Task: estimate the ωB97X-D3(BJ) result for gaseous GeCl4(py) (name: tetrachloro(pyridine)germanium).
Answer: Hirshfeld charge on the Ge atom 0.41 e, least positive Hirshfeld charge on one Cl atom -0.20 e, most positive Hirshfeld charge on one Cl atom -0.14 e and Hirshfeld charge on the pyridine ligand 0.19 e

Q: What does ωB97X-D3(BJ) give for gaseous GeMe3Et⁺ (doublet, cation of: ethyltrimethylgermane)?
A: The Hirshfeld charge on the Ge atom is 0.53 e, the Hirshfeld charge on each methyl ligand is 0.03 e, the Hirshfeld charge on the ethyl ligand is 0.36 e, the Hirshfeld spin population on the Ge atom is 0.18, the Hirshfeld spin population on each methyl ligand is 0.04 and the Hirshfeld spin population on the ethyl ligand is 0.71.